| crystal | method | remark | formation energy [eV] |
|---|---|---|---|
| fourfold-coordinated vacancy adjacent to Y in HfO2 at Δμ(O) = −4.5 eV | VASP (PBEsol, Makov-Payne) | Fermi level 2 eV below the conduction edge | 2.00 |